Computed values

transition-state theory on PBE0-D3(BJ) predicts that the gas-phase reaction ZnCl(NMe2) → ZnHCl + MeN=CH2 (remark: not checked against measurements) has a log10 of the high-pressure rate constant in s⁻¹ (200 °C) of -6.6, a log10 of the high-pressure rate constant in s⁻¹ (300 °C) of -3.0 and a log10 of the high-pressure rate constant in s⁻¹ (400 °C) of -0.5.